| Crystal | Case | Functional | Breaking H–H bond length in the transition state [angstrom] | TS imaginary mode frequency with a frozen slab (absolute value) [1/cm] | Transition-state net Bader charge of the adsorbate [e] | Change in forward activation energy on including zero-point energy [eV] |
|---|---|---|---|---|---|---|
| dissociation step H2(a) → 2 H(a) over Rh(111) with an acac surface density of 2.5 nm⁻² | 1.57 nm² cell, acac: acetylacetonate | rev-vdW-DF2 | 1.17 | 748 | 0.01 | -0.07 |